Computed values

InAlP2 (P-4m2) with S on 3.12% of the P sites (6.8×10²⁰ cm⁻³), ordered alloy, periodic array of neutral dopants, at the undoped r2SCAN lattice, no spin-orbit coupling by HSE06 on r2SCAN geometries (remark: this method missed its lab check; the sampled k-points may miss some valleys) → optical mass of the pristine host at the same free-electron density with compensating jellium 0.415 mₑ, unscreened free-carrier plasma energy of the undoped crystal with as many electrons and a uniform neutralising background 1.50 eV
Si3Ge (P-4m2) with a substitutional Bi concentration of 3.8×10²⁰/cm³ (3.12% of Ge lattice sites), ordered alloy, periodic array of neutral dopants, at the undoped r2SCAN lattice, no spin-orbit coupling by HSE06 on r2SCAN geometries (remark: this method missed its lab check; the sampled k-points may miss some valleys) → optical mass of the pristine host at the same free-electron density with compensating jellium 0.419 mₑ, unscreened free-carrier plasma energy of the undoped crystal with as many electrons and a uniform neutralising background 1.11 eV
GaP (F-43m) with Te on 6.25% of the P sites (1.5×10²¹ cm⁻³), periodic array of neutral dopants, at the undoped r2SCAN lattice, no spin-orbit coupling by DFT (r2SCAN) (remark: the same calculation in HSE06 missed its lab check; the sampled k-points may miss some valleys) → optical mass of the pristine host at the same free-electron density with compensating jellium 0.401 mₑ, unscreened free-carrier plasma energy of the undoped crystal with as many electrons and a uniform neutralising background 2.30 eV
AlP (F-43m) with Se on 3.12% of the P sites (7.6×10²⁰ cm⁻³), periodic array of neutral dopants, at the undoped r2SCAN lattice, no spin-orbit coupling by TASK on r2SCAN geometries (remark: the same calculation in HSE06 missed its lab check) → rigid-band electron optical effective mass of the undoped host at equal carrier density 0.405 mₑ, bare plasma energy for the same number of electrons in the rigid bands of the undoped host 1.61 eV
Si3Ge (P-4m2) with a substitutional B concentration of 1.9×10²⁰/cm³ (0.521% of Si lattice sites), ordered alloy, periodic array of neutral dopants, site beside 4 Si, at the undoped r2SCAN lattice, site symmetry -42m, no spin-orbit coupling by TASK on r2SCAN geometries (remark: the same calculation in HSE06 missed its lab check; another form is close in energy, and other methods may prefer it) → plasma effective mass of holes (undoped host, rigid bands, same carrier density) 0.286 mₑ, ħω_p (unscreened, undoped host in the RBA, equal hole density) 0.952 eV